Calculated properties

GW (G0W0 from r2SCAN) run on tetragonal CuAlTe₂ (I-42d) finished: quasiparticle weight at the valence band maximum = 0.74, quasiparticle residue at the bottom of the conduction band = 0.79
GW (G0W0 from r2SCAN) run on triclinic Hf₇ZrO₁₆ (P1) finished: quasiparticle weight at the valence band maximum = 0.78, quasiparticle residue at the bottom of the conduction band = 0.82, calculated energy gap including spin-orbit interaction = 6.32 eV
GW (G0W0 from r2SCAN) run on AgCd2InSe4 (I-42m) finished: quasiparticle weight at the valence band maximum = 0.75, quasiparticle residue at the bottom of the conduction band = 0.79
GW (G0W0 from r2SCAN) run on tetragonal AgCu₂PSe₄ (I-42m) finished: quasiparticle weight at the valence band maximum = 0.70, quasiparticle residue at the bottom of the conduction band = 0.75
GW (G0W0 from HSE06) run on AgCuIn2Te2Se2 (C2) finished: quasiparticle weight at the valence band maximum = 0.75, quasiparticle residue at the bottom of the conduction band = 0.79
GW (G0W0 from r2SCAN) run on I-Cu₂WS₄ (I-42m) finished: quasiparticle weight at the valence band maximum = 0.72, quasiparticle residue at the bottom of the conduction band = 0.75
GW (G0W0 from HSE06) run on tetragonal Cd₂OSe (I-42d) finished: quasiparticle weight at the valence band maximum = 0.75, quasiparticle residue at the bottom of the conduction band = 0.80, calculated energy gap including spin-orbit interaction = 1.24 eV, calculated direct band gap with SOC = 1.24 eV
GW (G0W0 from HSE06) run on monoclinic Cu₂CdSnTe₃S (Cm) finished: quasiparticle weight at the valence band maximum = 0.75, quasiparticle residue at the bottom of the conduction band = 0.78
GW (G0W0 from r2SCAN) run on monoclinic SmCuS₂ (P2₁/c) finished: quasiparticle weight at the valence band maximum = 0.73, quasiparticle residue at the bottom of the conduction band = 0.78
GW (G0W0 from HSE06) run on monoclinic AgZn₂GaSe₄ (Pm) finished: quasiparticle weight at the valence band maximum = 0.77, quasiparticle residue at the bottom of the conduction band = 0.80
GW (G0W0 from r2SCAN) run on tetragonal Cu₂S finished: quasiparticle weight at the valence band maximum = 0.72, quasiparticle residue at the bottom of the conduction band = 0.75
GW (G0W0 from HSE06) run on tetragonal CuHg₂GaTe₄ (I-42m) finished: quasiparticle weight at the valence band maximum = 0.75, quasiparticle residue at the bottom of the conduction band = 0.77